Computed values

| Crystal | Space group | Functional | V/N [Å^3/atom] |
|---|---|---|---|
| AcHO | Pnma, orthorhombic | DFT-r2SCAN | 17.5 |
| Hg2KO4Sc | C2/m, monoclinic | DFT-r2SCAN | 17.6 |
| InGa3AsP3 | Pmm2 | DFT-HSE06 | 22.2 |
| Na3HTe | Pm-3m | DFT-r2SCAN | 21.0 |